When LaCs$_3$Cl$_6$ (No. 15) is calculated with HSE, the calculated energy band gap is 6.3 eV. When CuRu$_3$Hf$_4$ (No. 47) is calculated with r²SCAN, the calculated energy band gap is 0.0 eV. When Ga$_2$Ni$_3$Ba (No. 191) is calculated with r²SCAN, the calculated energy band gap is 0.0 eV. We ran r²SCAN+U+rVV10 on Cs3NiCl5 (C2/m) and found that its calculated energy band gap is 2.7 eV. We ran HSE on rock salt neodymium monophosphide (remark: 4f levels left out) and found that its calculated energy band gap is 0.0 eV. We ran HSE on TiCrCuSe$_4$ (No. 74) and found that its calculated energy band gap is 0.0 eV. When Ti2SbS (R3m) is calculated with r²SCAN, the calculated energy band gap is 0.0 eV. When K2DyBiSe4 (P2/m) is calculated with HSE (remark: 4f levels left out), the calculated energy band gap is 2.5 eV. When Ni$_9$S$_8$ (No. 225) is calculated with HSE, the calculated energy band gap is 0.0 eV. We ran HSE on K4TlCl5 (Immm) and found that its calculated energy band gap is 4.8 eV. When ScAgRbBr$_5$ (No. 15) is calculated with r²SCAN+rVV10, the calculated energy band gap is 2.5 eV. We ran HSE on C$_8$H$_5$KO$_4$ (No. 29) and found that its calculated energy band gap is 4.7 eV. When Nb$_2$CaSr$_3$O$_9$ (No. 14) is calculated with HSE, the calculated energy band gap is 4.7 eV. We ran r²SCAN+rVV10 on C$_{21}$H$_{15}$BrN$_2$S (No. 2) and found that its calculated energy band gap is 2.2 eV. We ran HSE on Cu$_2$Er$_2$O$_5$ (No. 33) (remark: 4f levels left out) and found that its calculated energy band gap is 3.6 eV. We ran HSE on FrNp3O9 (P2/m) and found that its calculated energy band gap is 0.0 eV. When TlSrI3 (Cmcm) is calculated with HSE, the calculated energy band gap is 4.1 eV. When Rb$_2$BaSe$_2$O$_6$ (No. 166) is calculated with HSE, the calculated energy band gap is 5.2 eV. When LiNaP$_2$O$_6$ (No. 15) is calculated with HSE, the calculated energy band gap is 7.7 eV. When FeLa$_2$GeO$_6$ (No. 2) is calculated with HSE, the calculated energy band gap is 3.6 eV. When NiOHCl (No. 160) is calculated with HSE, the calculated energy band gap is 4.5 eV. When La$_2$PS (No. 59) is calculated with r²SCAN+rVV10, the calculated energy band gap is 0.0 eV. When GaBiCaB$_2$O$_7$ (No. 35) is calculated with r²SCAN, the calculated energy band gap is 4.2 eV. We ran HSE on Hg$_2$Ge$_2$AsP$_3$ (No. 5) and found that its calculated energy band gap is 0.5 eV. When Tl5RhO4 (C2/m) is calculated with HSE, the calculated energy band gap is 0.0 eV. We ran HSE on Na2Y(CO3)2(OH) (C2/c) and found that its calculated energy band gap is 6.7 eV. We ran HSE on RePaCo$_2$O$_8$ (No. 65) and found that its calculated energy band gap is 2.3 eV. We ran r²SCAN on CuAg$_2$S$_2$ (No. 71) and found that its calculated energy band gap is 0.0 eV. We ran r²SCAN+rVV10 on ThSrRb$_2$Se$_4$ (No. 10) and found that its calculated energy band gap is 2.4 eV. We ran HSE on Al$_2$SbP (No. 115) and found that its calculated energy band gap is 1.2 eV. Experimentally, GaN (P63mc) has a band gap of 3.5 eV (bulk). We ran HSE on wurtzite gallium mononitride and found that its calculated energy band gap is 3.2 eV. When Sr$_4$SbNTe (No. 63) is calculated with r²SCAN+rVV10, the calculated energy band gap is 0.7 eV.